Simulation summary

With r²SCAN+D3(BJ), we obtain for Na_Sr in tetragonal Ca1 O6 Sr1 Ti2 (I4̄2m, No. 121) (site fraction 1/4) an energy of substitution of 5.18 eV. With HSEsol, we obtain for Cl_S (next to 3 Mo) in trigonal Mo1 S2 Te2 W1 (P3m1, No. 156) (site fraction 1/8) a calculated max. energy gap near E_F of 0.271 eV, a calculated energy of the lowest unoccupied state relative to the highest occupied state of 0.000 eV, a total magnetic moment per cell of 1 μ_B and a highest spin moment of any atom of 0.340 μ_B.